compound & case & functional & remark & result \\
\hline
a-InGaZnO₄ at a low density of 4.75 g/cm³ & O atom (neighbours Ga at 1.99 Å (which has 5 O), Ga at 2.00 Å (5 O), In at 2.22 Å (5 O), In at 2.27 Å (6 O)), quenched sample no. 5, free of defects, convolved with a 1 eV broadening function, energies calibrated on the observed peak of ZnO & LAK with a full core hole on r2SCAN geometries & such values missed their lab check; a learned potential made the glass & O K-edge XANES onset energy at σ = 0.25 Mb 531.79 eV; centroid energy of the O K-edge absorption spectrum between 528 and 548 eV 538.60 eV; E_peak (O K-edge XAS, peak 1 of 3) 534.7 eV; absorption peak position E_peak at the O K edge (peak 2 of 3) 537.9 eV; oxygen K-edge NEXAFS peak position (3rd peak out of 3) 539.8 eV \\
In-Ga-Zn oxide (amorphous, 2:1:3 metal atomic ratio) & hydroxyl's O at interstitial H (charge +1) & LAK with a full core hole on r2SCAN geometries & such values missed their lab check; a learned potential made the glass; some sites include a lasting rearrangement of the glass & mean of 29 site-resolved O K-edge NEXAFS onsets (threshold of 0.25 Mb, spectra broadened by 1 eV and calibrated to the experimental peak of ZnO) 533.45 eV; minimum O K-edge absorption onset over 29 sites (cross-section threshold 0.25 Mb, 1 eV broadening, calibrated to the measured ZnO peak) 532.73 eV; highest site-resolved O K-edge NEXAFS onset (29 sites, threshold of 0.25 Mb, spectra broadened by 1 eV and calibrated to the experimental peak of ZnO) 534.18 eV; 1σ dispersion in the onset position of the oxygen K absorption edge over 29 sites 0.34 eV; site-averaged oxygen K-edge X-ray absorption onset for the 8 atoms bound to 2 indium and 1 zinc (taken at 0.25 Mb after 1 eV broadening and calibration to the experimental peak of ZnO) 533.27 eV; O K-edge onset for O bonded to 3 In (σ = 0.25 Mb, 1 eV broadening, calibrated to expt. ZnO peak, avg. of 3 sites) 533.36 eV \\
amorphous indium-zinc oxide (1:5 In:Zn) & O atom (neighbours Zn at 1.88 Å (which has 4 O), Zn at 1.92 Å (4 O), In at 2.09 Å (5 O)), quenched sample no. 1, free of defects, convolved with a 1 eV broadening function, energies calibrated on the observed peak of ZnO & r2SCAN with a full core hole & such values missed their lab check; a learned potential made the glass & O K-edge XANES onset energy at σ = 0.25 Mb 530.97 eV; centroid energy of the O K-edge absorption spectrum between 528 and 548 eV 538.58 eV; E_peak (O K-edge XAS, peak 1 of 5) 533.7 eV; absorption peak position E_peak at the O K edge (peak 2 of 5) 536.8 eV; oxygen K-edge NEXAFS peak position (3rd peak out of 5) 541.7 eV; energy of the 4th of 5 peaks in the oxygen K-edge X-ray absorption spectrum 544.0 eV \\
amorphous In-Ga-Zn oxide (In:Ga:Zn = 1:2:1) & mean spectrum of 8 random O atoms, defect-free, quenched sample 8, 1 eV broadening, energy scale calibrated to ZnO's measured peak & r2SCAN with a full core hole & such values missed their lab check; a learned potential made the glass & O K-edge XANES onset energy at σ = 0.25 Mb 532.23 eV; centroid energy of the O K-edge absorption spectrum between 528 and 548 eV 538.63 eV; energy position E_max of the only O K-edge XAS maximum 534.4 eV \\